Simulation summary

AuLaYZn (F-43m) by r²SCAN → density of states within about 0.2 eV of the Fermi level 0.654 states/eV per atom, mean Fermi velocity 4.896 10⁵ m/s
AgCo3Ru2 (P4/mmm) by LDA (remark: doubtful) → density of states within about 0.2 eV of the Fermi level 1.196 states/eV per atom
ordered Sn1.5Si1.5Pb (Amm2), at p = 1 GPa by r²SCAN+rVV10+SOC → density of states within about 0.2 eV of the Fermi level 0.096 states/eV per atom
AuInPd4 (C2/m), at p = 12 GPa by r²SCAN → density of states within about 0.2 eV of the Fermi level 0.385 states/eV per atom